Crystal, Space group, Case, Method, Remark, Result
CsCl-type InLa, Pm-3m, -, r2SCAN-L, -, DOS within ~0.2 eV of EF 0.522 states/eV per atom; ⟨vF⟩ 3.699 10⁵ m/s
SrCu, R-3m, -, r2SCAN+SOC, -, DOS within ~0.2 eV of EF 0.539 states/eV per atom; ⟨vF⟩ 5.210 10⁵ m/s
Na2Cu2ZrTe4, C2/m, -, rev-vdW-DF2, -, DOS within ~0.2 eV of EF 0.144 states/eV per atom
Ti2NbSn, P4/mmm, -, WC, -, DOS within ~0.2 eV of EF 0.737 states/eV per atom; ⟨vF⟩ 3.534 10⁵ m/s
Ba2CuAu, P63/mmc, -1.5% uniaxial strain along [1-100], LDA, doubtful: this method may have relaxed the cell to another structure than the given one, DOS within ~0.2 eV of EF 0.532 states/eV per atom; strain energy -2.809 meV per atom; applied uniaxial stress (σ > 0 for tension) 0.101 GPa
MgZrRh, P4/nmm, -, r2SCAN, -, "DOS within ~0.2 eV of EF 0.509 states/eV per atom; Drude plasma energy ħω_p averaged over directions 3.602 eV; in-plane Drude plasma frequency 3.924 eV; intraband plasma energy for polarisation parallel to the c axis 2.853 eV; direction-averaged resistivity scaling figure of merit (ρ0λ) 17.18 10⁻¹⁶ Ω m²; bulk resistivity × MFP, basal plane 14.82 10⁻¹⁶ Ω m²"
Cr2Mn3Al, P4/mmm, -, MS-B86bl, -, DOS within ~0.2 eV of EF 0.464 states/eV per atom
rock-salt chromium monocarbide, -, +0.8% biaxial strain in the (110) plane, WC, -, DOS within ~0.2 eV of EF 1.014 states/eV per atom; ⟨vF⟩ 2.441 10⁵ m/s; spin polarisation in the vicinity of the Fermi level 53.22 %; highest spin magnetic moment among all atomic sites 1.412 μ_B
ordered LaCuSb0.5P0.5, P-6m2, -, AM05, -, DOS within ~0.2 eV of EF 0.828 states/eV per atom
Sc3TaN4, Cmmm, -, HSE06, -, DOS within ~0.2 eV of EF 0.183 states/eV per atom
RhPdZnGa, F-43m, -, LDA, -, DOS within ~0.2 eV of EF 0.476 states/eV per atom; ⟨vF⟩ 5.025 10⁵ m/s
WMoRhRu, Pmmm, -, WC, -, DOS within ~0.2 eV of EF 0.795 states/eV per atom; ⟨vF⟩ 5.704 10⁵ m/s